With r²SCAN, we obtain for orthorhombic ReMoW2S8 (Pmm2) a DOS within ~0.4 eV of E_F of 0.221 states/eV per atom.